First-principles data

Crystal & Space group & System & Functional & Result \\
\hline
NbAlO4 & I-4m2 & under biaxial strain of +2% in the (001) plane, other dimensions fixed & r²SCAN & average nearest-neighbor distance 1.946 Å; minimum first-shell distance around Al 1.912 Å; largest Al–ligand distance in the first coordination shell 1.976 Å \\
CdSn2S2Se & P3m1 & - & PET-MAD-S 1.6 (machine-learned potential) & VRH shear modulus G 20.01 GPa; modulus of elasticity (Hill average) 53.55 GPa; elastic stiffness coefficient c11 83.79 GPa; elastic stiffness coefficient c12 44.69 GPa; elastic stiffness coefficient c13 41.98 GPa; elastic stiffness coefficient c33 73.15 GPa \\
Mg4SeTe3 & P-4m2 & - & DFT-LDA & E_f -0.9 eV/atom \\
GaInPAs & Pmm2 & uniaxial strain ∥ [001]: -2.4% & vdW-DF-C09 & ΔE vs. the undeformed cell 2.694 meV/atom; axial stress under uniaxial loading (tensile positive) -1.423 GPa \\